formula & system & functional & remark & log10 of the surface reaction rate constant relative to the adsorbed state, k in s⁻¹, T = 250 °C \\
\hline
amorphous SiO$_2$ film surface with an areal OH density of 4.1/nm² & reaction O-H* + RuO4 → O-RuO3(OH)* at a full inhibitor layer of butyltrihydroxysilane (bound by Si(nBu)(OH)3 + H* → SiC4H11O2* + H2O; 2.8 per nm²), less one molecule per cell,, 1.45 nm² supercell, gas pressure 10 Pa & transition-state theory on rev-vdW-DF2//r2SCAN+rVV10 & not checked against measurements; one patch of a glass that a learned potential made; the slab has a lower form; with estimated vibrations & 0.4 \\
non-crystalline Si$_3$N$_4$ with 4.3 surface NH$_2$ and 4.3 surface NH per square nanometer & reaction [C5H7O2]* + Mo(NMe2)4 → NMe2* + [C5H7O2]Mo(NMe2)3 (Mo(NMe2)4 = tetrakis(dimethylamido)molybdenum) at a full inhibitor layer of acetylacetone (enol) (bound by Hacac + NH2* → C5H7O2* + NH3; 3.4 per nm²), less one molecule per cell,, 1.16 nm² supercell, gas pressure 10 Pa & transition-state theory on optB88-vdW//r2SCAN+rVV10 & not checked against measurements; from a constrained structure, not a true saddle; its edge-sharing tetrahedra may be unusually reactive; one patch of a glass that a learned potential made; the slab has a lower form; with estimated vibrations & -26.8 \\